{"formula": "In-Ga-Zn oxide (amorphous, 3:1:1 metal atomic ratio)", "case": "O atom (bonded to 1 In and 3 Zn; 3.25 Å from the defect) at an O vacancy holding one H (charge +1; as H on metal; the missing O was bonded to 2 In and 2 Zn; nearest metals Zn at 1.9 Å, Zn at 1.9 Å, In at 2.1 Å, In at 2.5 Å and Zn at 3.7 Å)", "xc": "DFT-r2SCAN", "remark": "such values missed their lab check; a learned potential made the glass", "¹⁷O quadrupolar coupling constant C_Q [MHz]": -1.23, "EFG asymmetry parameter η": 0.40}
{"formula": "a-Ga-Zn-O (cation ratio Ga:Zn = 1:5)", "case": "O atom (bonded to 1 Ga and 3 Zn at 1.88 to 2.01 Å), non-defective cell, melt-quench realization 3", "xc": "HSE06 on r²SCAN geometries", "remark": "such values missed their lab check; a learned potential made the glass", "¹⁷O quadrupolar coupling constant C_Q [MHz]": 1.50}
{"formula": "a-In-Ga-O (cation ratio In:Ga = 1:5)", "case": "O atom (bonded to 3 In and 1 Ga; 3.36 Å from the defect) at an O vacancy (charge 0; the missing O was bonded to 1 In and 2 Ga; nearest metals In at 1.8 Å, Ga at 1.8 Å, Ga at 3.0 Å, Ga at 3.1 Å and Ga at 3.5 Å)", "xc": "LAK on r²SCAN geometries", "remark": "such values missed their lab check; a learned potential made the glass; the sign means little, as η is near 1", "¹⁷O quadrupolar coupling constant C_Q [MHz]": -2.23}
{"formula": "amorphous form of Ga2O3", "case": "O atom (bonded to 3 Ga at 1.85 to 2.09 Å), non-defective cell, melt-quench realization 6", "xc": "HSE06 on r²SCAN geometries", "remark": "such values missed their lab check; a learned potential made the glass", "¹⁷O quadrupolar coupling constant C_Q [MHz]": 6.13}
{"formula": "a-In-Ga-O (cation ratio In:Ga = 3:1)", "case": "O atom (bonded to 4 In; 3.29 Å from the defect) at an O vacancy holding one H (charge +1; as H on metal; the missing O was bonded to 4 In; nearest metals In at 2.2 Å, In at 2.3 Å, In at 2.3 Å, In at 2.4 Å and In at 3.6 Å)", "xc": "LAK on r²SCAN geometries", "remark": "such values missed their lab check; a learned potential made the glass", "¹⁷O quadrupolar coupling constant C_Q [MHz]": -2.67}
{"formula": "a-In-Zn-O (cation ratio In:Zn = 5:1)", "case": "O atom (bonded to 3 In and 1 Zn; 3.26 Å from the defect) at an O vacancy holding one H (charge +1; as H on metal; the missing O was bonded to 4 In; nearest metals In at 2.1 Å, In at 2.2 Å, In at 2.2 Å, In at 2.4 Å and In at 3.8 Å)", "xc": "HSE06 on r²SCAN geometries", "remark": "such values missed their lab check; a learned potential made the glass; includes a lasting rearrangement of the glass", "¹⁷O quadrupolar coupling constant C_Q [MHz]": -3.45}
{"formula": "amorphous In-Ga oxide (In:Ga = 2:1)", "case": "O atom (neighbours In at 2.04 Å (which has 5 O), In at 2.09 Å (6 O), In at 2.13 Å (5 O); 2.42 Å from the defect) at interstitial H (charge -1; as H on metal; nearest metals In at 1.8 Å, In at 2.0 Å, In at 3.0 Å, In at 3.4 Å and Ga at 3.5 Å)", "xc": "DFT-r2SCAN", "remark": "such values missed their lab check; a learned potential made the glass; usually not the lowest form at this charge; includes a lasting rearrangement of the glass", "¹⁷O quadrupolar coupling constant C_Q [MHz]": 6.79, "EFG asymmetry parameter η": 0.18}
{"formula": "a-Ga-Zn-O (cation ratio Ga:Zn = 2:1)", "case": "O atom (bonded to 3 Ga at 1.86 to 2.04 Å), non-defective cell, melt-quench realization 7", "xc": "HSE06 on r²SCAN geometries", "remark": "such values missed their lab check; a learned potential made the glass", "¹⁷O quadrupolar coupling constant C_Q [MHz]": 6.09}